Simulation summary

With r²SCAN+rVV10, we obtain for RbMnThSe3 [Cmcm, orthorhombic] a site moments (Mn) of 3.85 μB and a site moments (Th) of -0.09 μB.
Calculations on Ce3MnGaS7 [P63, hexagonal] with r²SCAN yield an electron density of states mass of 37 m_e, an effective density of conduction states at 300 K of 5.6e+21 per cm³, a distance to the next conduction band of its spin of 0.00 eV, a hole density of states mass of 32 m_e, an effective density of valence states at 300 K of 4.6e+21 per cm³ and a distance to the next valence band of its spin of 0.00 eV.
With r²SCAN, we obtain for Ni5GaAs2 [Immm, orthorhombic] a shear modulus of 64.5 GPa, a Young's modulus of 172 GPa, a Poisson ratio of 0.33, a density of 8.45 g/cm³, a hydrostatic bulk modulus of 170 GPa and a universal anisotropy index of 0.19.
Calculations on KCdAuS2 [P2/c] with r²SCAN+rVV10 yield an energy above hull of 6 meV/atom, a cohesive energy of 3.26 eV/atom, a density of 5.42 g/cm³ and a formation energy with spin-orbit coupling of -0.813 eV/atom.
Calculations on Sr2Ni5Cu12 [R-3m, rhombohedral] with r²SCAN yield a plasma frequency of 3.60 eV, a rms Fermi velocity of 3.99 ×10⁵ m/s, a resistivity times mean free path of 16.4 ×10⁻¹⁶ Ω m², a lowest plasma frequency of 3.35 eV, a highest plasma frequency of 4.06 eV and a resistivity times mean free path along best axis of 13.5 ×10⁻¹⁶ Ω m².
Calculations on Ba2ZnRhO6 [Fm-3m, cubic] with r²SCAN with spin–orbit coupling yield a magnetic anisotropy constant of 0.45 MJ/m³ and a magnetic anisotropy energy of 0.37 meV per magnetic atom.
Calculations on Ba6AsP2Cl3 [C2/m, monoclinic] with r²SCAN with spin–orbit coupling yield a valence spin splitting of 0.00 meV, a valence spin splitting coefficient α of 0.00 eV Å, a conduction spin splitting of 0.00 meV and a conduction spin splitting coefficient α of 0.00 eV Å.
With r²SCAN, we obtain for La2RuCu3 [Cm, monoclinic] an interband ε2 (0.5 eV) of 77, an interband ε2 (0.75 eV) of 58, an interband ε2 (1 eV) of 41, an interband ε2 (1.25 eV) of 36, an interband ε2 (1.5 eV) of 32 and an interband ε2 (2 eV) of 24.